First-principles data

compound & space group & case & method & density of states within about 0.4 eV of the Fermi energy [states/eV per atom] \\
\hline
In3GaP2Sb2 & R3m & - & r2SCAN+SOC & 0.030 \\
Mg8In & I4/mmm, tetragonal & v_Mg[0] defect (next to 1 In and 11 Mg), 27-atom cell & HSE & 0.374 \\